DFT results

DFT (r2SCAN) run on (001) Y2PtSi surface in P2_1/m, slab thickness = 21.9 Å finished: E_vac − EF = 2.32 eV
r2SCAN+D3(BJ)-ATM run on (10-10) Cu2Al surface in P-3m1, slab thickness = 7.1 Å finished: theoretical Eg = 0.00 eV
hybrid DFT (HSE06) run on Sc2S3 in Fddd, Li substituting for Sc (site 1 of 2), 1 in 16 (remark: doubtful: the moment doesn't fit the electron count, so bands are partly filled on this k-mesh) finished: theoretical largest energy gap near the Fermi level = 1.737 eV, theoretical E_LUMO − E_HOMO = 0.000 eV, net magnetic moment of the simulation cell (spin only) = 1 Bohr magnetons, max. atomic spin moment ms = 0.085 Bohr magnetons; vs measured: undoped Sc2S3 (Fddd): band gap = 2.8 eV
HISS run on CaMg3Bi3 in R-3 finished: electronic density of states near the Fermi level (within about 0.4 eV) = 0.443 states/eV per atom
DFT-PBEsol run on MnFeNi2 in Pmmm (remark: not the ground state) finished: electronic density of states near the Fermi level (within about 0.2 eV) = 1.264 states/eV per atom, mean Fermi velocity ⟨vF⟩ = 2.243 10⁵ m/s, spin polarization ratio near the Fermi energy = 39.60 %, max. atomic spin moment ms = 2.274 Bohr magnetons
hybrid DFT (HSE06) run on MnFe2PtNi4 in Amm2 finished: net magnetization = 1.77 Bohr magnetons per atom
DFT (r2SCAN) run on Mn2CoGe in F-43m, hafnium substituting for cobalt (Hf_Co), 1-in-8 replacement finished: lattice constant a = 5.952 Å, mean distance between the dopant and its 8 nearest neighbours = 2.765 Å, change in average atomic volume = 0.252 %
PBEsol+DMFT run on (11-20) Cr2SbTe6 surface in P-31m, slab thickness = 7.0 Å (remark: not the ground state) finished: largest screened d-shell local moment in the paramagnetic phase = 2.842 Bohr magnetons, largest equal-time local magnetic moment of any d shell = 3.237 Bohr magnetons
PET-OMat-S (machine-learned potential) run on (110) Mg2NiAg surface in Fm-3m, slab thickness = 4.5 Å finished: surface energy γ = 0.89 J m-2
r2SCAN+rVV10 run on AsP3 in Cm, sheet, 1 layer (remark: doubtful) finished: E_vac − E_CBM = 4.26 eV
OFR2 run on Hf8Ni6CuAu in Cm (remark: doubtful: it includes the strain energy of another functional's geometry) finished: E_form = -0.46 eV atom⁻¹
hybrid DFT (HSE06) run on (100) Sc4TiO4Se4 surface in C2/m, slab thickness = 13.1 Å (remark: doubtful) finished: theoretical Eg = 0.22 eV